DFT results

Formula  Space group  Method  Result
Tl3Fe2PaO6  P-3m1  r²SCAN+U  magnitude of the Fe spin magnetic moment with spin-orbit coupling 3.29 μB
hexagonal Hf3Zr3MnTe2  #189  r2SCAN  magnitude of the Mn spin magnetic moment with spin-orbit coupling 2.58 μB; total spin magnetic moment with spin-orbit coupling 2.09 μB per formula unit
monoclinic Hf2Fe7  #12  r2SCAN  magnitude of the Hf spin magnetic moment with spin-orbit coupling 0.46 μB; total spin magnetic moment with spin-orbit coupling 15.67 μB per formula unit
rhombohedral Hf4Co3Rh  #166  r2SCAN  magnitude of the Co spin magnetic moment with spin-orbit coupling 1.53 μB; magnitude of the Rh spin magnetic moment with spin-orbit coupling 0.33 μB; total spin magnetic moment with spin-orbit coupling 3.82 μB per formula unit